rutile SnO2 [P42/mnm], +2.4% shear, axes [001] and [110] / HISS / theoretical minimum direct band gap: 4.382 eV / E_strain: 2.368 meV/atom / σ_shear: 2.688 GPa [observed: unstrained SnO2 (P42/mnm): band gap = 3.5 eV (approximate)]
InCl [Cmcm] / HSE06 / theoretical minimum direct band gap: 1.857 eV